DFT results

short-circuited Au(001)/PbZr0.5Ti0.5O3(001)/Au(001) capacitor with a tetragonal P4mm film, 16 cation planes thick, ending in (Zr,Ti)O2 below and PbO above, ordered alloy, fcc Au strained to fit the film, abrupt single-domain model, polarized toward the top interface, planes counted from the interface that the polarization points away from
functional: r²SCAN+rVV10
remark: not checked against measurements
layer-resolved out-of-plane cation–anion polar shift (cation layer 13): 0.32 Å
layer-resolved out-of-plane cation–anion polar shift (cation layer 14): 0.40 Å
layer-resolved out-of-plane cation–anion polar shift (cation layer 15): 0.32 Å
layer-resolved out-of-plane cation–anion polar shift (cation layer 16): 0.51 Å

short-circuited capacitor of tetragonal P4mm BaTiO3 (001) between a SrO-terminated SrRuO3(001) bottom electrode and an Al(001) top electrode, 17 cation planes thick, ending in TiO2, cubic perovskite SrRuO3 and fcc Al strained to fit the film, abrupt single-domain model, polarized away from the top interface, reached by spontaneous reversal from the opposite polarity, planes counted from the interface that the polarization points away from
functional: r²SCAN+rVV10
remark: not checked against measurements; an electrode reconstructed
layer-resolved out-of-plane cation–anion polar shift (cation layer 13): 0.15 Å
layer-resolved out-of-plane cation–anion polar shift (cation layer 14): 0.14 Å
layer-resolved out-of-plane cation–anion polar shift (cation layer 15): 0.15 Å
layer-resolved out-of-plane cation–anion polar shift (cation layer 16): 0.14 Å
layer-resolved out-of-plane cation–anion polar shift (cation layer 17): 0.11 Å

a shorted capacitor of tetragonal (P4mm) BaTiO3 (001) on SrO-ended SrRuO3(001) and under Pt(001), 17 cation planes thick, ending in TiO2, cubic perovskite SrRuO3 and fcc Pt strained to fit the film, abrupt single-domain model, polarized away from the top interface, reached by spontaneous reversal from the opposite polarity, planes counted from the interface that the polarization points away from
functional: r²SCAN+rVV10
remark: not checked against measurements
layer-resolved out-of-plane cation–anion polar shift (cation layer 13): 0.13 Å
layer-resolved out-of-plane cation–anion polar shift (cation layer 14): 0.11 Å
layer-resolved out-of-plane cation–anion polar shift (cation layer 15): 0.13 Å
layer-resolved out-of-plane cation–anion polar shift (cation layer 16): 0.12 Å
layer-resolved out-of-plane cation–anion polar shift (cation layer 17): 0.09 Å